DFT results

1. rutile-phase TiO2 with 1 substitutional Si on the Ti sublattice per 8-formula-unit supercell, fully strained epitaxial (110) film on MoO2, monoclinic Cm phase, ideal rutile axes, a ≤ b: LDA (remark: not checked against measurements; for one orientation of the dopants; undoped rutile TiO2 comes out much too soft; includes local shifts around the defects) mean Ti polar displacement ⟨ua⟩ 0.026 angstrom, b component of the average Ti polar displacement 0.026 angstrom, average polar displacement of Ti along c 0.007 angstrom
2. fcc copper, Ag-vacancy complex (v(Cu)–Ag(Cu)), in the energetically most favorable arrangement on its migration route: r2SCAN (remark: the same calculation in PBEsol missed its lab check) minimum principal component of the elastic dipole tensor (positive = expansive) 0.6 eV, P2, elastic dipole tensor eigenvalue with P1 ≤ P2 ≤ P3 (positive for expansion) 2.6 eV, largest principal value of the elastic dipole tensor (positive for lattice expansion) 3.1 eV
3. β-silicon nitride, substitutional As on the N site (As(N)), charge +2, on the N site with 3 Si at 1.73 Å, atom: Si with 3 N at 1.69 to 1.70 Å and 1 As at 2.24 Å, 2.2 Å from the defect: r2SCAN Si Bader charge q (ground state) 2.96 e, defect-induced change in the Bader charge on silicon -0.12 e
4. amorphous SiO2 on an amorphous InGaZnO4 substrate, O atom (bonded to 1 Si at 1.62 Å, 1 Zn at 2.18 Å and 1 In at 2.20 Å; 0.6 Å into the amorphous InGaZnO4 from the interface) in a stack: PBEsol ΔSCF on HSE06 geometries (remark: atoms' shifts narrowly missed their lab check; one small model of the interface) O 1s binding energy shift relative to the average inside the amorphous InGaZnO4 0.25 eV, initial-state O 1s CLS (vs. a-InGaZnO4 interior average) -0.42 eV, final-state contribution to the O 1s core-level shift relative to the mean line inside the amorphous InGaZnO4 0.67 eV
5. O-deficient t-Hf0.5Zr0.5O2 (P42/nmc) with 3.12% of O sites vacant and uncompensated, in-plane cell vectors of the polar phase's (001) plane scaled by 0% biaxial strain, own orientation of lowest energy, one special quasi-random Hf16Zr16O62 cell: HSE06 on r2SCAN+rVV10 geometries (remark: not checked against measurements) calculated bandgap (counting any defect levels) 1.97 eV
6. rutile tin dioxide, substitutional P on the Sn site (P(Sn)), charge state +1, free-carrier scattering neglected, defect concentration 1 × 10²⁰ cm⁻³: r2SCAN + T-matrix and Boltzmann transport (remark: this method missed its lab check on dopants that give free carriers; the defect's scattering is probably a little low) average inverse relaxation time for phonon-defect scattering at 1.5 THz (force-constant change ΔK only) 0.52 ns⁻¹, average inverse relaxation time for phonon-defect scattering at 2 THz (force-constant change ΔK only) 1.9 ns⁻¹, average inverse relaxation time for phonon-defect scattering at 3 THz (force-constant change ΔK only) 37 ns⁻¹, average inverse relaxation time for phonon-defect scattering at 4 THz (force-constant change ΔK only) 69 ns⁻¹, average inverse relaxation time for phonon-defect scattering at 6 THz (force-constant change ΔK only) 81 ns⁻¹, average inverse relaxation time for phonon-defect scattering at 8 THz (force-constant change ΔK only) 120 ns⁻¹
7. B + Fe system (two neutral atoms in free space), most stable electronic state found, E = 0 for the dissociated atoms: scalar-relativistic LDA (remark: not checked against measurements) interatomic potential at 0.1 Å 9342.7 eV, interatomic potential at 0.125 Å 6526.1 eV, interatomic potential at 0.15 Å 4772.3 eV, interatomic potential at 0.2 Å 2751.3 eV, interatomic potential at 0.25 Å 1693.4 eV, interatomic potential at 0.3 Å 1101.2 eV
8. surface reaction Al(C2H5)3Cl* + RhCl2* ⟶ Al(C2H5)2Cl* + Rh(C2H5)Cl2* on the Al/Rh-terminated RhAl(110) slab: rev-vdW-DF2 (remark: this method puts whole depositions too far uphill) reaction energy for separately adsorbed reactants and products -0.75 eV